DFT results

We ran DFT-r2SCAN on ScYN$_{2}$ [No. 123] (remark: doubtful) and found that its mean electron mass is 0.23 m_e.

We ran DFT-PBE on Zn$_{2}$InAl$_{3}$O$_{8}$ [No. 166] and found that its mean electron mass is 0.30 m_e.

We ran TPSS on Cd$_{3}$SeTe$_{2}$ [No. 156] (+1% uniaxial strain along [1-100]) and found that its mean electron mass is 0.06 m_e.

When SiMoN$_{2}$Cl$_{4}$ [No. 38] is calculated with rev-vdW-DF2, the mean electron mass is 1.22 m_e.

We ran DFT-PBEsol on KNaBi$_{2}$Hf$_{4}$O$_{12}$ [No. 25] (-1% biaxial strain in the (100) plane) and found that its mean electron mass is 0.51 m_e.

We ran DFT-PBEsol on Sc$_{3}$Si$_{2}$N$_{3}$O$_{4}$ [No. 119] and found that its mean electron mass is 0.67 m_e.

We ran DFT-PBE on InGaAlP$_{3}$ [No. 156] (+1% biaxial strain in the (0001) plane) and found that its mean electron mass is 0.13 m_e.

We ran PBE+D3(BJ) on ordered SnS$_{0.5}$Se$_{1.5}$ [No. 10] (+3.6% biaxial strain in the (001) plane, other dimensions held) and found that its mean electron mass is 0.08 m_e.

When Y$_{2}$ScInN$_{4}$ [No. 166] is calculated with DFT-r2SCAN, the mean electron mass is 0.43 m_e.

We ran DFT-PBEsol on ScInAl$_{2}$As$_{4}$ [No. 156] (+1.5% biaxial strain in the (0001) plane) and found that its mean electron mass is 0.77 m_e.

When ordered PbS$_{0.25}$Se$_{0.75}$ [No. 47] is calculated with DFT-PBE (remark: doubtful), the mean electron mass is 0.15 m_e.

When Ba$_{3}$ZrTi$_{2}$O$_{9}$ [No. 38] is calculated with WC, the mean electron mass is 0.79 m_e.

When ordered Hf$_{0.75}$Zr$_{0.25}$O$_{2}$ [No. 1] (on the lattice of ZrTi3O8) is calculated with DFT-PBE, the mean electron mass is 1.39 m_e.

We ran DFT-PBE on BaSrTiPbO$_{6}$ [No. 25] (+0.8% biaxial strain in the (001) plane) and found that its mean electron mass is 0.64 m_e.

When Ga$_{2}$Al$_{2}$PAs$_{3}$ [No. 115] (+1% biaxial strain in the (001) plane, other dimensions held) is calculated with DFT-r2SCAN, the mean electron mass is 0.16 m_e.

We ran DFT-PBE on Sc2Sn2O7 [Fd-3m] and found that its mean electron mass is 0.41 m_e.

We ran DFT-PBEsol on Mg$_{2}$LaNbO$_{6}$ [No. 225] (remark: doubtful: the gap is so narrow that the bands may be inverted) and found that its mean electron mass is 0.19 m_e.

We ran GLLB-SC on ordered Si$_{0.25}$Ge$_{0.75}$O$_{2}$ [No. 5] (+2% uniaxial strain along [010]) and found that its mean electron mass is 0.57 m_e.

We ran DFT (LDA) on calcite-type InBO$_{3}$ and found that its mean electron mass is 0.45 m_e.

When AgHgAsS$_{3}$ [No. 9] is calculated with DFT-PBE, the mean electron mass is 0.54 m_e.

When In$_{3}$Ga$_{2}$P$_{3}$As$_{2}$ [No. 44] (+1.5% biaxial strain in the (010) plane, other dimensions held) is calculated with DFT (LDA) (remark: doubtful: the gap is so narrow that the bands may be inverted), the mean electron mass is 0.03 m_e.

We ran DFT (LDA) on Al$_{2}$TaNbO$_{8}$ [No. 8] (-3% biaxial strain in the (001) plane) (remark: doubtful) and found that its mean electron mass is 3.30 m_e.

We ran DFT-PBE on ordered Sn$_{0.2}$Si$_{0.8}$C [No. 156] (-3% uniaxial strain along [1-100]) (remark: doubtful: the gap is so narrow that the bands may be inverted) and found that its mean electron mass is 0.37 m_e.

We ran PBE+D3(BJ) on ordered MoSe$_{1.5}$Te$_{0.5}$ [No. 156] (-1.5% biaxial strain in the (0001) plane) and found that its mean electron mass is 0.48 m_e.

We ran rev-vdW-DF2 on PbZrO3 [Pm-3m] (at 5 GPa) and found that its mean electron mass is 0.27 m_e.

We ran DFT-PBEsol on Sr$_{2}$Si [No. 62] (remark: doubtful: the gap is so narrow that the bands may be inverted) and found that its mean electron mass is 0.14 m_e.

We ran DFT-PBEsol on Ca$_{2}$BiTaO$_{6}$ [No. 87] and found that its mean electron mass is 0.66 m_e.

We ran DFT (LDA) on cubic perovskite YAlO$_{3}$ and found that its mean electron mass is 0.44 m_e.

When InAl$_{2}$GaAs$_{3}$Sb [No. 1] (P1 order with 58% unlike pairs) is calculated with DFT (LDA), the mean electron mass is 0.04 m_e.

When Nowotny–Juza LiCdP is calculated with DFT-PBEsol, the mean electron mass is 0.07 m_e.

We ran DFT-PBE on Ba$_{2}$AlTaO$_{6}$ [No. 123] (remark: doubtful) and found that its mean electron mass is 0.43 m_e.

We ran DFT-PBEsol on ordered In$_{0.5}$Sc$_{0.5}$N [No. 156] and found that its mean electron mass is 0.20 m_e.